Calculated properties

- GdYPt$_{2}$Sb$_{2}$ (gadolinium yttrium platinum antimonide) [R3m]: DFT-PBEsol formation energy per atom -1.22 eV/atom